{"formula": "extra Na atom in organosilicate glass (SiCOH) with CH2 as a quarter of its bridges", "case": "total charge +1, E_F halfway between the band edges, sample mean over cells with the metal at each cell's lowest-energy site", "xc": "PBEsol on r2SCAN geometries", "remark": "not checked against measurements; the glass is a bond-switching model", "E_sol (ref. bulk Na) [eV]": -1.05, "E_sol (ref. free Na atom) [eV]": -2.20}